Simulation summary

formula & symmetry & system & method & remark & result \\
\hline
3C-SiC & F-43m & interstitial Si, 3C polytype, charge +1, spin 1/2, about Cs symmetry, nucleus: C with 4 Si at 1.80 to 1.89 Å, 4.01 Å from the atom with the most spin & r²SCAN on HSE06 geometries & this charge is never the stable one; the state is in doubt; in a test radical the isotropic part was over 25% off the all-electron value & ¹³C Fermi contact term a 24.1 MHz; b(¹³C) (where A∥ = a + 2b) 1.32 MHz \\
the reaction CHNH2* → NH2* + CH* on Si-terminated tetragonal MoSi2(112) & - & - & rev-vdW-DF2 & this method missed its lab check; the surface itself rearranges & activation energy from the adsorbed reactant 0.66 eV \\
Ni substituting for Si at the metastable form of the coincidence interface of Si-terminated NiSi2(111) with N-terminated TiN(111) & - & substituting on the most compressed Si site, one antisite atom per 0.88 nm², matched at 7:12 surface cells, rotated by 10.9°, TiN strained by -2.8% and -2.8% & r2SCAN & not checked against measurements; an idealized interface, with no sites tried inside the TiN; the clean interface may be only metastable; the antisite atom relaxes over 1 Å off that site & E_seg vs. substitutional solute in bulk NiSi2 (E_seg < 0: segregation favored) 1.70 eV \\
nickel monosilicide (NiSi) & #62 & Na in an interstitial position & RPBE on r²SCAN geometries & not checked against measurements; it pushes an atom of Ni off its site & impurity formation energy of Na with μ_Na = E_bulk(Na) 3.92 eV \\
Rh(111) (clean surface) & - & C atom (bonded to O and 2 C, and to Rh of the surface) of intact adsorbed acetone, coverage 1.01 per nm² & RPBE ΔSCF on r²SCAN+rVV10 geometries & not checked against measurements & core-level C 1s binding-energy shift (relative to C bonded to O and 2 C in gaseous acetone, after adding the adsorbate-free surface's work function) -3.69 eV \\
La in place of Hf paired with a vacancy of O at the 180° domain wall on (010) in polar orthorhombic (Pca21) Hf0.5Zr0.5O2 & - & with the tetragonal pattern reversed and the polar layers in register, which is locally Pbca, cations ordered in planes that alternate along c, charge +1, defect at (0, 0, 0) and (-0.25, -0.25, -0.25) of the non-polar parent's cell, 3-fold O site, one defect per 53 Å² of wall, wall moving with oxygen crossing the cation plane & r²SCAN+rVV10 & not checked against measurements; uncorrected for its images' field, which can attract the wall & Ea for the wall step through the defect, easier direction 0.638 eV; barrier to the wall stepping through the defect in the less favorable direction 1.849 eV; largest overall uphill energy for the domain wall to get past the defect, easier of the two directions 0.854 eV; overall migration barrier of the domain wall past the defect in the harder direction 2.069 eV \\
monoclinic HfO2(010) between Mo(110) electrodes with 5.6 more O per nm² & - & Hf atom (bonded to 6 O at 2.02 to 2.19 Å and 1 Mo at 3.65 Å; 2.0 Å from the defect's centre; 3.1 Å into the monoclinic HfO2(010) from the electrode's outer plane) at an O vacancy (1.9 Å into the monoclinic HfO2(010) from the electrode's outer plane) in a stack & LAK ΔSCF on r²SCAN geometries & atoms' shifts narrowly missed their lab check; one small model of the interface; the shift's zero is unsure by a few tenths of an eV; the frozen core made Hf's shifts 21% too large in test molecules & Hf 4f core-level shift relative to the mean binding energy 3 to 5.5 Å from the metal in defect-free monoclinic HfO2(010) -0.62 eV \\
wurtzite ZnO with 50% Mg on the cation sublattice, the Mg atoms filling neighboring basal planes in turn & - & stress-free, Zn24Mg24O48 cell & PBEsol & not checked against measurements & longitudinal bulk acoustic wave velocity along the c axis, open circuit 6.91 km s⁻¹ \\
N_O defect in a-In-Ga-Zn-O with a cation ratio of In:Ga:Zn = 1:1:2 & - & at an O site originally bonded to Zn at 1.94 Å, Zn at 2.00 Å, In at 2.12 Å, Ga at 2.14 Å & HSE06 (relaxed in HSE06) & a learned potential made the glass; not checked against measurements, and a related check on crystals missed; the RPA puts such levels lower in energy; one site in one model & transition level ε(1+/1-) measured down from the CBM 1.36 eV \\
dissociation of adsorbed CH3CH(CH3)NCHCNC(CH2)CH3 into adsorbed CH3CH(CH3)NCHCNC(CH2)CH2 and H on Ni(111) & - & - & optB88-vdW//rev-vdW-DF2 & the same calculation in rev-vdW-DF2 missed its lab check & activation energy from the adsorbed reactant 0.58 eV \\
monoclinic HfO2 of space group P21/c doped with Y (12.5% of cation sites) and Ti (6.25% of cation sites), compensated by vacancies on 3.12% of O sites & - & stress-free, one quasi-random Hf26Y4Ti2O62 cell & HSE06 & - & one third of the trace of the static dielectric tensor at fixed strain 19.1; smallest principal static relative permittivity, strain-clamped 14.8; ε2^S (static, ε1^S ≤ ε2^S ≤ ε3^S, principal values) 18.4; largest principal static relative permittivity ε^S 24.0 \\
gaseous W(CO)5(OH2) & - & name: aquapentacarbonyltungsten & ωB97X-D3(BJ) & - & net atomic charge of tungsten in the Hirshfeld scheme 0.03 e; lowest carbonyl ligand Hirshfeld charge q(CO) -0.12 e; max. signed Hirshfeld charge on one CO ligand -0.02 e; Hirshfeld charge on the aqua ligand 0.23 e \\
Sc3MgRu2 intermetallic & #123 & - & LAK & not checked against measurements & AFS (sum of spin-up and spin-down) 24.0 Å⁻²; vF (Fermi-surface average) 5.46 ×10⁵ m/s; N(EF) 0.561 states/(eV atom) \\
unmodified copper (100) & - & ordered monolayer of the thiol C2H6S (R-SH → RS* + ½ H2, R = ethyl), 4.51 molecules per nm², 2 per cell & optB88-vdW on rev-vdW-DF2 geometries & not checked against measurements; noisy by about 0.05 eV & WF of the uncoated surface 4.83 eV \\
beta-trisilicon tetranitride & #176 & native N interstitial, charge +2, spin 1/2, about Cs symmetry, nucleus: N with 1 N at 1.17 Å and 1 Si at 1.74 Å, part of the defect and with the most spin & HSE06 & - & principal component of A(¹⁴N) with the smallest absolute value 0.49 MHz; intermediate-magnitude principal value of the ¹⁴N hyperfine tensor -5.85 MHz; largest-magnitude principal component of the nitrogen-14 hyperfine interaction 98.1 MHz; core-polarization correction to the ¹⁴N Fermi-contact hyperfine coupling -35.7 MHz \\
theta-Al2O3 & C2/m & interstitial Li, in the lowest form on its migration path & HSE06 & not checked against measurements & charge-state +1 relaxation volume, Fermi level pinned to the valence band edge 6.2 Å^3; relaxation volume for q = +1, EF at the CBM 13.4 Å^3 \\